DFT results

CaRu2PN (space group Cmcm) by DFT-r2SCAN -> g(EF) 0.34 per eV per atom